Calculated properties

Mg4NiO4(OH)2 (P-3m1); r²SCAN+U+rVV10; exfoliation energy: 32.4 meV/Å²; exfoliation energy: 19 meV/atom; exfoliation energy from a better stacking: 40.4 meV/Å²; layer ionisation energy: 3.11 eV; layer electron affinity: 0.58 eV
C4H6FO6Tb (C2/m); r²SCAN+rVV10 (remark: 4f levels left out); exfoliation energy: 39.2 meV/Å²; exfoliation energy: 48 meV/atom; layer ionisation energy: 6.87 eV; layer electron affinity: 1.59 eV
MnV2Br6 (C2/m); r²SCAN+U+rVV10; exfoliation energy: 13.2 meV/Å²; exfoliation energy: 55 meV/atom; layer ionisation energy: 5.97 eV; layer electron affinity: 3.05 eV
TlCdCl2F (P21/m); r²SCAN+rVV10; exfoliation energy: 13.7 meV/Å²; exfoliation energy: 51 meV/atom; exfoliation energy without relaxing the layer: 17.0 meV/Å²; layer ionisation energy: 7.28 eV
AgSbI (P-1); r²SCAN+rVV10; exfoliation energy: 17.1 meV/Å²; exfoliation energy: 88 meV/atom; layer ionisation energy: 5.92 eV
C6H4CdN4S2 (P21/m); r²SCAN+rVV10; exfoliation energy: 14.6 meV/Å²; exfoliation energy: 30 meV/atom; layer ionisation energy: 5.74 eV; layer electron affinity: 3.11 eV; layer thickness between outermost nuclei: 6.61 Å
CaSn3Br8 (R-3m); r²SCAN+rVV10; exfoliation energy: 10.8 meV/Å²; exfoliation energy: 58 meV/atom; layer ionisation energy: 6.62 eV
ScTe3 (P21/m); r²SCAN+rVV10; exfoliation energy: 21.0 meV/Å²; exfoliation energy: 59 meV/atom; layer states at Fermi level: 0.27 per eV per atom; layer work function: 5.22 eV; layer thickness between outermost nuclei: 7.49 Å